Computed values

When the Ti-terminated rock-salt TiN(111) / MnP-type NiSi(010) junction (bottom-up sequence, lattice matching 15:4 (surface cells), largest strain 3%, in-plane rotation of close-packed rows 6° per successive crystal) is calculated with PBEsol + Landauer transport (remark: the same calculation in r2SCAN missed its lab check on sharp joins of pure metals; an idealized interface), the areal resistance is 2.11 fΩ m², the mean electron reflection coefficient for incidence from the bottom TiN layer is 77.1 %, the R̄ (incident from the upper NiSi) is 49.1 % and the Landauer conductance per unit area is 0.2985 ×10¹⁵ S/m².

When the reaction CH2CHCH* → CHCHCH* + H* on N/Ti-terminated TiN(100) is calculated with optB88-vdW//rev-vdW-DF2 (remark: the same calculation in rev-vdW-DF2 missed its lab check), the reaction barrier measured from the adsorbed reactant is 1.53 eV.

When the ligand transfer F* + BBr3 → Br* + BFBr2, which hands Br to a top Al atom (originally bonded to 3 O and 3 F) on α-Al2O3(0001) slab with a fluorinated surface holding 15.3 F per nm² (periodic surface cell, 1.37 nm² in area) is calculated with transition-state theory on HSE06-D3(BJ)//r2SCAN+rVV10 (remark: r2SCAN+rVV10 missed its lab check on barriers; a surface atom is also pulled from its site), the log10 of the pseudo-first-order rate constant in s⁻¹ per free site, from the gas at 1 Torr and 150 °C is -26.7, the log10 of the pseudo-first-order rate constant in s⁻¹ per free site, from the gas at 1 Torr and 250 °C is -21.3, the log10 of the pseudo-first-order rate constant in s⁻¹ per free site, from the gas at 1 Torr and 350 °C is -17.7, the log10 k_ads→TS (s⁻¹) at 150 °C, adsorbed state as reactant is -20.1, the log10 k_ads→TS (s⁻¹) at 250 °C, adsorbed state as reactant is -13.9 and the log10 k_ads→TS (s⁻¹) at 350 °C, adsorbed state as reactant is -9.6.

We ran r2SCAN on an O atom (bonded to 2 In, 1 Ga and 1 Zn; 2.87 Å from the defect) at an O vacancy holding one H (charge +1; as H on metal; the missing O was bonded to 2 In and 2 Zn; nearest metals In at 1.9 Å, In at 2.4 Å, Zn at 2.8 Å, Zn at 2.8 Å and Zn at 3.0 Å) in amorphous InGaZnO4 cooled from the melt at 270 K/ps (remark: such values missed their lab check; a learned potential made the glass) and found that its C_Q(¹⁷O) is -3.31 MHz and its EFG asymmetry parameter η is 0.75.

When Pt–Al vacancy pair in cubic platinum dialuminide [Fm-3m, no. 225] is calculated with PBEsol (remark: the same calculation in r2SCAN missed its lab check on diffusion in compounds), the effective E_f of the defect in stoichiometric material at 300 °C is 3.42 eV.

When dicobalt hexacarbonyl tert-butylacetylene adsorbed on α-quartz SiO2(0001) with 9.7 geminal silanols per nm² (molecular adsorption, coverage 0.70 nm⁻²) is calculated with r2SCAN+rVV10, the energy cost of deforming the surface to its adsorbed geometry is 0.02 eV, the deformation energy of the adsorbate is 0.01 eV, the interaction energy between the deformed adsorbate and the deformed surface is -0.82 eV and the nonlocal dispersion component of E_ads is -0.59 eV.

We ran harmonic transition-state theory on RPBE//rev-vdW-DF2 on Mo((CH3)3CN)2* → Mo((CH3)3CN)* + (CH3)3CN* on the Mo(111) surface and found that its base-10 logarithm of the forward reaction rate constant in s⁻¹ at 200 °C is -0.5, its base-10 logarithm of the forward reaction rate constant in s⁻¹ at 300 °C is 1.9, its base-10 logarithm of the forward reaction rate constant in s⁻¹ at 400 °C is 3.5 and its log10 of the reverse rate constant in s⁻¹ at 300 °C, per site at unit coverages is 7.5.

When one Ga atom on suspended graphene with a V2 defect whose 4 dangling-bond atoms are exchanged alternately for N and O (transition state for permeation through the layer) is calculated with r2SCAN+rVV10, the E_def(sheet) is 1.21 eV.